{"compound": "Ta3As2", "space_group": "P4/m", "system": "using the V3As2 cell parameters", "method": "r²SCAN", "mean distance to the nearest neighbour [Å]": 2.504, "mean distance from the Ta site to its first shell of neighbours [Å]": 2.659}
{"compound": "MnTe", "space_group": "F-43m", "system": "+1.5% (111) biaxial strain, out-of-plane dimension fixed", "method": "LDA", "net moment [μB/atom]": 2.30}
{"compound": "WTi2Si3C6", "space_group": "P3m1", "method": "r²SCAN", "energy of formation [eV/atom]": -0.12}
{"compound": "γ′-AlNi3", "space_group": "Pm-3m", "system": "-1% (001) biaxial strain", "method": "r²SCAN", "net moment [μB/atom]": 0.22, "experimental value": "unstrained AlNi3 (L12, Pm-3m): saturation moment per atom 0.0575 μB"}
{"compound": "HfZn3Se2Br6", "space_group": "P2_1/c", "method": "PET-OMat-S (machine-learned potential)", "lowest optical phonon at the zone centre (negative if imaginary) [cm⁻¹]": -37.99}
{"compound": "Re5Mo3", "space_group": "P4/mmm", "system": "using the Mo3Cr5 cell parameters", "method": "MVS", "density of states within about 0.2 eV of the Fermi level [states/eV per atom]": 0.722}
{"compound": "ZnMnIn2F6", "space_group": "Fm-3m", "system": "uniaxial [110] strain of -3%", "method": "PBEsol+U", "calculated band gap [eV]": 2.66}
{"compound": "GaBiSe2", "space_group": "R-3m", "method": "LDA", "lowest optical phonon at the zone centre (negative if imaginary) [cm⁻¹]": 66.63}
{"compound": "AlIn2Sc2N5", "space_group": "R3m", "system": "ordered, space group R3m, 25% unlike pairs", "method": "HSE06", "remark": "doubtful: it includes the strain energy of another functional's geometry", "energy relative to the R-3m order with 0% unlike pairs [meV/atom]": 9.141}
{"compound": "VNbSSe3", "space_group": "P3m1", "method": "TM", "net moment [μB/atom]": 0.14}
{"compound": "Al3Cu2CoHfScLi", "space_group": "Pm", "method": "GGA-PBEsol", "calculated band gap [eV]": 0.00}
{"compound": "2H-NbS2", "space_group": "P63/mmc", "system": "started as trigonal prismatic (2H)", "method": "r²SCAN", "remark": "doubtful: it includes the strain energy of another functional's geometry", "energy relative to the P63/mmc structure [meV/atom]": -7.65}